Simulation summary

* free-standing (112) slab of tetragonal (P42/nmc) Hf0.5Zr0.5O2 with 8 cation layers, indexed on a 3.6 × 3.6 × 5.2 Å cell, Hf and Zr in alternate planes, 1×2 cell, bare: r2SCAN on r2SCAN+rVV10 geometries (remark: not checked against measurements) bulk energy of the parent phase with respect to monoclinic P21/c bulk 114.1 meV per cation
* Pca2_1 ZrO2 (001) slab in vacuum (6 cation layers), polar axis c, 1×2 cell, with 3 × (OH⁻ added on the positive face and H⁺ added on the negative face) per 53 Å² cell: r2SCAN+rVV10 (remark: not checked against measurements) bulk energy of the parent phase with respect to monoclinic P21/c bulk 34.8 meV per cation
* Pca2_1 HfO2 (101) slab in vacuum (8 cation layers), polar axis c, with 5 H2O taken up on each face per 36 Å² cell: r2SCAN on r2SCAN+rVV10 geometries (remark: not checked against measurements) bulk energy of the parent phase with respect to monoclinic P21/c bulk 61.7 meV per cation